{"compound": "PaCo2Al", "space_group": "Fm-3m", "method": "DFT-r2SCAN", "compression modulus [GPa]": 144}
{"compound": "NbTe2I2", "space_group": "P-1", "method": "r2SCAN+rVV10", "density [g/cc]": 5.97, "formation energy with respect to competing phases [meV per atom]": 23, "cohesive energy Ec [eV per atom]": 3.41}